Calculated properties

Compound & Symmetry & System & Theory & me* [m₀] & measured \\
\hline
Ta2O5 & Pmm2 & +1% uniaxial strain along [001] & DFT (PBEsol) & 0.57 & - \\
6H-CSi & P63mc & +2% biaxial strain in the (0001) plane, other dimensions held & GFN1-xTB (tight binding) & 0.62 & unstrained CSi (6H, P63mc): electron mass = 0.69 m_e \\
AgClInP & P3m1 & - & LAK & 0.17 & - \\
CaSO4 & F-43m & +1% uniaxial strain along [111] & DFT (PBE) & 0.70 & - \\